Relaxed structures from a DFT study of W substituting for Ti at the coincidence interface of C54 TiSi2(001) with two sheets of graphene

They can include metastable forms and reference structures, such as a clean host or a free molecule. Learned potentials proposed many of the starting structures, and made any amorphous part.

A slab (C48Si42Ti20W), relaxed in r2SCAN+rVV10 with the first 33 atoms held:
111
Lattice="7.103 4.1253 0 -7.1453 4.1253 0 0 0 32.85" pbc="T T F"
C 0.373 1.12 9.804
C -0.817 1.809 9.791
C 1.558 1.809 9.846
C -0.826 3.184 9.804
C 1.55 3.184 9.85
C 3.924 3.184 9.816
C -2.015 3.872 9.819
C 0.36 3.873 9.82
C 2.735 3.872 9.849
C 5.109 3.873 9.774
C -2.023 5.246 9.799
C 0.351 5.247 9.805
C 5.1 5.247 9.793
C -3.213 5.934 9.832
C -0.837 5.934 9.768
C -0.845 7.309 9.757
C 0.34 7.997 9.791
C -3.199 3.184 9.867
C -4.39 3.873 9.879
C -4.398 5.246 9.863
C 2.726 5.246 9.866
C 1.536 5.935 9.852
C 3.912 5.934 9.851
C 1.527 7.309 9.851
Ti 0.351 2.51 13.166
Si -1.908 3.836 13.214
Si 2.838 3.839 13.213
Si -4.543 5.298 13.215
Si 0.211 5.307 13.21
Si 4.976 5.291 13.208
Ti -2.051 6.631 13.166
Ti 2.7 6.632 13.16
Si 0.426 7.975 13.204
C -0.87 0.517 6.475
C -2.06 1.206 6.484
C 0.315 1.206 6.487
C -4.443 2.58 6.509
C -2.068 2.58 6.492
C 0.307 2.58 6.491
C 2.681 2.58 6.502
C -5.632 3.269 6.499
C -3.257 3.268 6.505
C -0.883 3.269 6.486
C 1.492 3.268 6.5
C 3.867 3.268 6.491
C -5.641 4.643 6.5
C -3.266 4.643 6.501
C -0.891 4.643 6.482
C 1.484 4.643 6.499
C 3.858 4.643 6.494
C -4.455 5.331 6.505
C -2.081 5.331 6.484
C 0.294 5.331 6.485
C 2.669 5.331 6.505
C -2.089 6.705 6.477
C 0.286 6.705 6.482
C -0.904 7.394 6.471
Si 1.554 1.842 15.323
Si -0.859 3.17 15.322
Si 3.889 3.173 15.323
Ti -3.225 4.568 15.275
Ti 1.522 4.571 15.279
Ti 6.272 4.567 15.284
Si -0.842 5.965 15.322
Si 3.908 5.962 15.316
Si 1.489 7.3 15.316
Si -0.801 1.824 17.442
Si -3.257 3.186 17.439
Si 1.492 3.189 17.45
Ti -5.6 4.571 17.444
Ti -0.852 4.567 17.442
Ti 3.898 4.569 17.446
Si -3.197 5.95 17.446
Si -0.896 7.309 17.448
Si 1.553 5.956 17.451
Si 0.323 1.121 19.562
Ti -2.026 2.51 19.553
Ti 2.722 2.509 19.562
Si -4.374 3.896 19.56
Si 0.372 3.907 19.572
Si 5.125 3.89 19.558
Si -2.078 5.232 19.565
Si 2.667 5.231 19.574
Ti 0.321 6.622 19.578
Ti 0.354 2.507 21.691
Si -6.724 3.907 21.677
Si -1.984 3.9 21.688
Si 2.77 3.907 21.724
Si -4.441 5.228 21.677
Si 0.299 5.232 21.741
Si 4.99 5.222 21.661
Ti -2.04 6.636 21.691
Ti 2.694 6.632 21.689
W 6.241 4.578 23.744
Si 1.574 1.847 23.821
Si -3.143 1.942 23.777
Ti -3.216 4.582 23.835
Si 1.496 7.336 23.82
Si -0.848 3.121 23.855
Si 3.97 3.107 23.899
Ti 1.549 4.562 23.916
Si -0.834 5.999 23.906
Si 3.543 4.69 25.708
Si 1.351 3.015 25.945
Si 0.98 6.221 25.91
Si -0.795 1.754 26.042
Ti -0.88 4.444 25.956
Ti -5.573 4.587 25.959
Si -3.273 3.254 26.069
Ti -1.338 7.476 26.105
Si -3.216 5.68 26.245

A slab (C48Si42Ti20W), relaxed in r2SCAN+rVV10 with the first 33 atoms held:
111
Lattice="7.103 4.1253 0 -7.1453 4.1253 0 0 0 32.85" pbc="T T F"
C 0.373 1.12 9.804
C -0.817 1.809 9.791
C 1.558 1.809 9.846
C -0.826 3.184 9.804
C 1.55 3.184 9.85
C 3.924 3.184 9.816
C -2.015 3.872 9.819
C 0.36 3.873 9.82
C 2.735 3.872 9.849
C 5.109 3.873 9.774
C -2.023 5.246 9.799
C 0.351 5.247 9.805
C 5.1 5.247 9.793
C -3.213 5.934 9.832
C -0.837 5.934 9.768
C -0.845 7.309 9.757
C 0.34 7.997 9.791
C -3.199 3.184 9.867
C -4.39 3.873 9.879
C -4.398 5.246 9.863
C 2.726 5.246 9.866
C 1.536 5.935 9.852
C 3.912 5.934 9.851
C 1.527 7.309 9.851
Ti 0.351 2.51 13.166
Si -1.908 3.836 13.214
Si 2.838 3.839 13.213
Si -4.543 5.298 13.215
Si 0.211 5.307 13.21
Si 4.976 5.291 13.208
Ti -2.051 6.631 13.166
Ti 2.7 6.632 13.16
Si 0.426 7.975 13.204
C -0.873 0.507 6.474
C -2.062 1.196 6.483
C 0.313 1.196 6.486
C -4.445 2.57 6.509
C -2.071 2.57 6.491
C 0.304 2.57 6.49
C 2.679 2.57 6.502
C -5.635 3.258 6.498
C -3.26 3.258 6.505
C -0.885 3.258 6.485
C 1.489 3.258 6.5
C 3.864 3.258 6.49
C -5.643 4.632 6.499
C -3.268 4.632 6.501
C -0.894 4.632 6.481
C 1.481 4.632 6.498
C 3.856 4.632 6.493
C -4.458 5.321 6.505
C -2.083 5.321 6.484
C 0.291 5.321 6.484
C 2.666 5.321 6.505
C -2.092 6.695 6.477
C 0.283 6.695 6.481
C -0.906 7.383 6.47
Si 1.554 1.844 15.322
Si -0.859 3.172 15.324
Si 3.89 3.174 15.323
Ti -3.226 4.569 15.274
Ti 1.524 4.571 15.278
Ti 6.274 4.568 15.287
Si -0.841 5.964 15.324
Si 3.909 5.964 15.315
Si 1.491 7.3 15.315
Si -0.799 1.824 17.446
Si -3.258 3.185 17.434
Si 1.494 3.188 17.45
Ti -5.601 4.572 17.439
Ti 3.9 4.569 17.442
Si -3.197 5.951 17.445
Si 1.555 5.958 17.445
Ti -0.849 4.566 17.451
Si -0.894 7.308 17.452
Ti -2.03 2.512 19.55
Si -4.374 3.909 19.546
Si 0.328 1.119 19.563
Ti 2.722 2.51 19.569
Si 0.374 3.891 19.585
Si 5.129 3.896 19.558
Si -2.08 5.239 19.568
Si 2.671 5.231 19.557
Ti 0.332 6.625 19.581
Ti 2.687 6.631 21.647
Ti 0.344 2.496 21.712
Si -1.985 3.91 21.684
Si 2.806 3.92 21.728
Si -4.441 5.226 21.685
Si 0.265 5.229 21.74
Si 5.027 5.226 21.656
Ti -2.039 6.632 21.691
Si 0.342 8.022 21.689
Si -3.158 1.978 23.717
Si 1.632 1.877 23.835
Si -5.539 3.243 23.786
Ti 6.254 4.588 23.803
Si -0.857 3.134 23.858
Si 3.926 3.101 23.884
Ti -3.188 4.607 23.863
W 1.541 4.56 23.884
Si -0.869 5.989 23.896
Si 3.588 4.773 25.651
Si 0.844 6.247 25.8
Si 1.242 3.029 25.947
Ti -0.98 4.421 25.971
Ti -5.662 4.593 25.951
Si -0.884 1.74 26.108
Si -3.383 3.212 26.064
Ti -1.499 7.388 26.099
Si -3.349 5.607 26.362
